We ran HSE12 on Ag2TiBr6 in R-3 and found that its calculated bandgap energy is 2.4 eV. We ran HSE06+D3 on Li1 O1 Tl1 in P6<sub>3</sub>mc, No. 186 and found that its calculated bandgap energy is 1.9 eV. We ran r2SCAN0 on Ag3 K1 S2 Se2 Zr1 in Cmm2, No. 35 (biaxially strained by +3% in the (001) plane, cell otherwise fixed) and found that its calculated bandgap energy is 3.0 eV. When SiCl3 in R-3 (-2.4% biaxial strain in the (0001) plane, other dimensions held) is calculated with HSE06+D3, the calculated bandgap energy is 6.4 eV. When C<sub>10</sub>H<sub>12</sub>N<sub>2</sub>O<sub>8</sub>S<sub>2</sub> in P-1, No. 2 (under an applied pressure of 0.5 GPa) is calculated with r2SCAN+rVV10, the calculated bandgap energy is 3.8 eV. When Al2 Ga2 Mg1 O8 Zn1 in Imm2, No. 44 ((001) in-plane biaxial strain of -0.5%) is calculated with evGW0@r2SCAN, the calculated bandgap energy is 6.4 eV. When MgGe2ZnO4 in Pmm2 is calculated with MGGAC, the calculated bandgap energy is 0.4 eV. We ran HSE06 on Mo5 Nb1 W4 in P4/mmm, No. 123 and found that its calculated bandgap energy is 0.0 eV. We ran PBEsol+U on MgCdZnSe3 in P63mc (at 1.5 GPa) and found that its calculated bandgap energy is 1.2 eV. When Ga5Al3Se5S3 in P3m1 (+1.5% uniaxial strain along [1-100], other dimensions held) is calculated with TASK, the calculated bandgap energy is 1.9 eV. When Cs1 F6 La1 Pb1 in P31c, No. 159 (ordering with P3 symmetry, 100% of pairs unlike) is calculated with HSE06, the calculated bandgap energy is 6.8 eV. We ran HSE12 on Co4 Fe1 Ni12 Pt1 in P-1, No. 2 (ε_[100] = +1%, uniaxial) and found that its calculated bandgap energy is 0.0 eV. When C2 Hf1 Si1 Zr3 in Cmcm, No. 63 is calculated with HSE06, the calculated bandgap energy is 0.0 eV. We ran HSE06 on Ca1 Pb2 Sr1 Te4 in Imma, No. 74 (ordering with Imma symmetry, 62% of pairs unlike) and found that its calculated bandgap energy is 1.7 eV. When I2 Pd1 Te1 in P2<sub>1</sub>/m, No. 11 is calculated with PBEsol+DMFT (remark: doubtful: this method may have relaxed the cell to another structure than the given one), the calculated bandgap energy is 0.0 eV. We ran TM on Al3 La1 Pd4 in C2/m, No. 12 and found that its calculated bandgap energy is 0.0 eV.